First-principles data

When YInO3 in Cm is calculated with EV93, the conduction-band effective mass is 0.37 m0.